Formula, Space group, System, Functional, Surface energy γ [J m-2]
NiCu3 (11-20) surface, #166, 5.0 Å film, SevenNet-0 (machine-learned potential), 1.6
Ta2TiC3 (001) surface, #71, 9.3 Å film, DFT-PBEsol, 4.0